Relaxed structures from a DFT study of one added water molecule (whole or as two hydroxyls) in amorphous Ga-Zn oxide (Ga:Zn = 1:5)

They can include metastable forms and reference structures, such as a clean host or a free molecule. Learned potentials proposed many of the starting structures, and made any amorphous part.

A periodic cell (Ga12O78Zn60), relaxed in r2SCAN:
150
Lattice="12.4148 0 0 0 12.4148 0 0 0 12.4148" pbc="T T T"
O 12.309 0.717 0.074
Ga 0.405 11.342 0.201
Zn 11.039 8.263 0.261
Zn 9.056 6.012 0.74
Zn 10.627 1.378 0.902
O 1.631 4.803 1.002
O 9.263 7.911 1.035
O 4.577 5.37 1.224
Zn 5.364 0.255 1.314
O 10.906 5.099 1.296
O 0.145 7.881 1.304
Zn 7.605 9.492 1.321
O 3.496 0.481 1.39
O 6.064 8.187 1.5
O 9.692 12.14 1.522
Zn 6.787 3.332 1.652
O 7.581 5.156 1.68
Zn 0.438 6.131 1.821
O 6.799 1.439 1.899
O 6.322 11.039 1.875
O 0.682 11.164 2.04
Zn 6.027 6.345 2.148
Ga 3.034 5.066 2.196
Zn 0.484 9.276 2.521
Zn 7.861 12.144 2.495
O 11.348 2.134 2.61
Zn 2.716 11.68 2.604
Ga 11.186 4.002 2.809
Zn 5.294 9.725 2.898
Zn 0.219 0.597 2.987
O 2.431 6.566 3.045
Zn 9.384 8.189 2.95
O 8.533 10.085 3.088
Zn 10.306 11.043 3.18
O 3.62 3.699 3.315
O 3.499 10.137 3.354
O 0.199 4.907 3.523
O 10.969 9.22 3.458
Zn 8.243 4.879 3.551
O 1.943 0.693 3.761
O 6.714 3.644 3.77
Zn 6.637 1.665 3.922
O 9.814 3.89 4.016
O 5.269 6.043 3.994
O 8.45 6.792 3.974
Ga 3.067 2.061 4.138
O 8.316 0.728 4.182
Zn 10.116 1.543 4.188
O 0.981 8.701 4.35
O 11.328 12.259 4.279
Zn 0.912 6.694 4.44
Ga 5.088 4.173 4.455
O 6.184 8.987 4.519
O 4.815 1.61 4.557
Zn 3.559 6.8 4.639
Zn 6.672 7.14 4.86
Zn 2.578 9.647 4.931
Zn 7.885 9.885 4.92
Ga 11.691 8.868 5.111
Zn 0.937 4.196 5.195
O 11.519 7.063 5.421
O 2.205 2.848 5.578
Zn 9.548 6.96 5.583
O 2.148 5.831 5.766
Zn 0.085 11.741 5.81
Zn 10.373 3.911 5.937
O 3.605 8.251 5.951
O 9.97 2.042 6.135
Zn 5.123 9.429 6.086
Zn 8.43 0.677 6.25
O 4.798 4.073 6.237
O 8.941 8.687 6.222
Zn 4.93 1.126 6.403
O 1.714 10.624 6.418
O 7.944 11.15 6.367
O 11.511 10.055 6.489
O 4.99 11.373 6.479
O 12.133 4.217 6.688
O 6.84 6.539 6.688
O 9.696 5.494 6.813
Zn 2.941 4.372 6.958
O 0.19 0.743 7.066
O 6.74 1.19 7.14
Zn 1.71 1.847 7.21
Zn 11.882 6.118 7.154
Zn 9.67 10.349 7.222
Zn 3.181 11.416 7.326
Zn 2.699 7.293 7.424
O 3.376 0.936 7.531
Zn 5.439 5.438 7.468
Ga 10.973 1.334 7.568
Zn 8.105 5.245 7.597
Zn 7.648 8.121 7.592
Zn 0.663 9.473 7.633
Ga 6.522 11.357 7.556
O 6.195 9.382 7.772
O 9.787 12.367 7.772
O 0.786 7.483 7.852
O 3.739 5.815 8.216
O 1.876 3.453 8.403
Zn 6.71 2.511 8.546
O 6.812 4.543 8.718
Zn 12.387 3.911 8.794
O 11.118 2.414 9.05
O 11.604 5.754 9.146
Zn 4.874 9.37 9.182
O 9.477 9.942 9.215
O 3.703 11.031 9.226
O 8.237 7.304 9.325
O 6.933 11.673 9.319
Zn 4.002 0.507 9.403
O 3.27 8.361 9.385
Zn 8.826 11.901 9.377
O 5.013 2.18 9.531
O 0.486 9.402 9.566
Zn 3.263 3.012 9.658
Ga 0.295 7.311 9.724
Zn 9.947 6.423 9.95
Zn 3.512 6.533 10
Zn 7.114 5.923 10.143
O 7.878 2.184 10.153
Zn 11.111 9.717 10.171
Zn 2.298 9.925 10.179
Zn 8.061 9.081 10.25
Zn 9.851 1.855 10.355
O 2.538 1.365 10.623
O 1.618 6.502 10.747
O 6.098 9.179 10.737
O 11.136 7.76 10.78
O 9.846 0.02 10.899
O 3.393 4.416 11.043
Zn 6.148 1.704 11.069
O 0.348 3.693 11.092
O 5.432 6.305 11.056
Zn 6.4 11.081 11.141
Zn 0.816 1.775 11.227
O 8.785 5.427 11.258
Zn 8.167 3.611 11.445
Ga 1.681 4.889 11.596
O 5.308 0.102 11.693
O 1.958 10.979 11.751
Zn 3.184 0.095 11.979
Ga 4.939 4.734 11.975
O 8.174 10.265 11.986
O 6.244 3.452 12.126
Zn 11.222 4.072 12.129
Zn 5.688 7.937 12.092
O 9.854 2.75 12.169
O 11.277 10.297 12.159
Ga 9.675 11.295 12.279
